DFT results

B2 PdAl, point defect Hf_Pd, 12.5% Hf doping / r2SCAN / a: 3.094 Å / relative variation of the volume per atom: 4.291 %
PtNi5Sn2 in I4/mmm, No. 139, point defect Pb_Sn, sublattice concentration 1/8 / r2SCAN / a: 5.383 Å / unit-cell edge length c: 7.391 Å / mean distance between the dopant and its 12 nearest neighbours: 2.700 Å / relative variation of the volume per atom: 0.771 %